AM05 run on Ta3NbC4 [P2/c, no. 13] finished: heat of formation = -0.62 eV atom⁻¹
DFT-PBE run on Cd2AsCl [P3m1, no. 156], (0001) plane strained biaxially by +2% finished: E_strain = 5.627 meV atom⁻¹, mean in-plane normal stress in the tension-positive convention = 1.389 GPa